Compound; System; Theory; Remark; ΔE‡ from the separately adsorbed reactants [eV]
1,5-cyclooctadiene* + O* → cyclo[CCH2CH2CHCHCH2CH2CH]* + OH* over Rh(100); cod: 1,5-cyclooctadiene; r2SCAN+rVV10//rev-vdW-DF2; the same calculation in rev-vdW-DF2 missed its lab check; 0.95